Crystal  Space group  System  lab value  Functional  Remark  Result
monoclinic Sc2S3  P21/m  -  Sc2S3 (Fddd): band gap 2.78 eV  DD-r2SCANH  -  calculated minimum vertical band gap 2.739 eV
cubic ScFe  Pm-3m  -  -  PBEsol  -  cell volume per atom 14.8 Å³ per atom
Nb3Ni2  I4/mmm  -  -  r2SCAN+rVV10  -  cell volume per atom 14.7 Å³ per atom
tetragonal BaIrCoB2  I-4m2  -  -  MACE-MPA-0 (machine-learned potential)  -  cell volume per atom 17.3 Å³ per atom
tetragonal Cs2TaOF5  I4mm  -  -  r2SCAN+D3(BJ)-ATM  doubtful  m_h* (harmonic average over directions) 3.558 m_0
tetragonal InAl2BN4  P-42m  at 2.5 GPa  -  r2SCAN  -  a-axis length 4.365 Å; lattice parameter c 4.256 Å; density ρ 4.825 g/cm3; average nearest-neighbour interatomic distance 1.771 Å; minimum first-shell coordination distance d_min of Al 1.905 Å; maximum distance from Al to its first-shell neighbors 1.905 Å
cubic MgScIrSn  F-43m  -  -  PBEsol  -  B_0 129 GPa
hexagonal RbY2TlS4  P-6m2  -  -  PBEsol  -  B_0 49 GPa